{"compound": "low-density non-crystalline InGaZnO4 (mass density 5.24 g/cm³)", "system": "O atom (neighbours Ga at 1.94 Å (which has 3 O), Zn at 1.95 Å (4 O), In at 2.04 Å (5 O); 2.61 Å from the defect) at an O vacancy holding one H (charge -1; as H on metal; the missing O was bonded to 2 Ga and 1 Zn; nearest metals Ga at 1.4 Å, Ga at 1.4 Å, Zn at 1.9 Å, Ga at 3.8 Å and In at 3.8 Å)", "method": "r²SCAN", "remark": "such values missed their lab check; a learned potential made the glass; metals trap two of the electrons, and in HSE06 such forms are almost never as stable as charge +1", "¹⁷O quadrupolar coupling constant C_Q [MHz]": 5.34, "asymmetry parameter of the nuclear quadrupole interaction": 0.54}